Simulation summary

- alpha-quartz SiO2 in P3221, trigonal, (N_O–Hf_Si) defect complex: HSE06 hybrid DFT (remark: Hf_Si–N_O(+3) may not be converged) net spin moment (charge +3) 0 μB